When Ir2Al9 (P21/c) is calculated with r2SCAN, the vibrational free energy at 50 K is 43 meV atom⁻¹, the vibrational free energy at 100 K is 41 meV atom⁻¹, the vibrational free energy at 200 K is 28 meV atom⁻¹, the vibrational free energy at 298 K is 5 meV atom⁻¹, the vibrational free energy at 600 K is -105 meV atom⁻¹ and the vibrational free energy at 1000 K is -310 meV atom⁻¹.
When PtSeS (No. 156) (absolute temperature 300 K) is calculated with r2SCAN+rVV10, the cutoff frequency for 50% of the phonon heat transport is 76 1/cm and the cutoff frequency for 90% of the phonon heat transport is 121 1/cm.
When mobile electrons in HfTe₅ (No. 63) is calculated with r2SCAN+SOC (remark: The undoped crystal's own electrons and holes change the coefficient by 10 μV/K or more up to 10¹⁹ per cm³ at 300 K, up to 10²⁰ at 600 K and up to 10²⁰ at 900 K, and the second set's often at heavier doping and lower temperature too. Those values hang on the gap, and on giving electrons and holes the same relaxation time. r2SCAN can close a real gap. HSE06 gives these bands a gap of 0.06 eV), the maximum PF/τ at 300 K is 81 ×10¹⁰ W/(m K² s), the maximum PF/τ at 600 K is 150 ×10¹⁰ W/(m K² s) and the maximum PF/τ at 900 K is 170 ×10¹⁰ W/(m K² s).
We ran r2SCAN+rVV10 on CuAlCr₄Te₈ (No. 216) and found that its atomic volume is 25.8 Å^3/atom.
When NbRu₆Al₅ (No. 71) is calculated with r2SCAN, the median phonon energy weighted by contribution to the resistivity at 77 K is 19 meV.
We ran r2SCAN+U on beta-CrPO4 (Cmcm) (at 300 K) and found that its a-axis κph within one 100 nm crystallite is 22 W m-1 K-1, its intragrain lattice thermal conductivity along b for a grain size of 100 nm is 14 W m-1 K-1 and its c-axis κph within one 100 nm crystallite is 17 W m-1 K-1.
We ran r2SCAN on CaSn₂S₃ (No. 139) (remark: has imaginary modes) and found that its optical dielectric constant is 18.1, its index of refraction (n) is 4.25, its birefringence is 1.210, its sub-gap reflectivity R is 0.384, its optical polarizability is 29.5 Å³ per formula unit and its frequency of the highest polar LO mode is 275 1/cm.
We ran r2SCAN on MnCN₂ (No. 166) (absolute temperature 300 K) and found that its a-axis κph within one 100 nm crystallite is 6.7 W m-1 K-1, its intragrain lattice thermal conductivity along b for a grain size of 100 nm is 6.7 W m-1 K-1 and its c-axis κph within one 100 nm crystallite is 7.7 W m-1 K-1.